DFT results

mBEEF gives CdSiN2 (space group I-42d, no. 122) (pressurized to 15 GPa) a cell volume per atom of 11.0 Å3/atom.